DFT results

With GGA-PBEsol, we obtain for LaCu2Si2 [I4/mmm] (uniaxial strain ε = +1.5% along [110]) (remark: doubtful) a stress along the uniaxial loading direction (positive for tension) of 2.102 GPa.
With GGA-PBEsol, we obtain for CuZr [Pm-3m] (+1.6% uniaxial strain along [110], other dimensions held) (remark: doubtful) a stress along the uniaxial loading direction (positive for tension) of 2.849 GPa.
Calculations on Ge3Si3N8 [R3] (-3.6% uniaxial strain along [0001], other dimensions held) with GGA-PBEsol yield a stress along the uniaxial loading direction (positive for tension) of -18.08 GPa.
With SevenNet-l3i5 (machine-learned potential), we obtain for Co3Pt2Pd [P4/mmm] (uniaxial strain ε = +1.6% along [110]) a stress along the uniaxial loading direction (positive for tension) of 1.992 GPa.